First-principles data

monoclinic hafnium(IV) oxide, zirconium–tantalum defect pair (Zr_Hf–Ta_Hf), charge 0, spin 1/2, about C1 symmetry, nucleus: Hf with 7 O at 2.04 to 2.25 Å, 3.42 Å from the atom with the most spin | HSE06 (remark: hardly checked against measurements for such a metal; the isotropic part lacks core polarization) | isotropic component of the ¹⁷⁷Hf hyperfine tensor 23.8 MHz | ¹⁷⁷Hf anisotropic hyperfine parameter b (A∥ = a + 2b) -0.48 MHz